Calculated properties

| formula | symmetry | theory | theoretical E_gap [eV] |
|---|---|---|---|
| VI2 | #227 | HSE06 | 3.5 |
| Mo3Ni3BP2 | #189 | r2SCAN | 0.0 |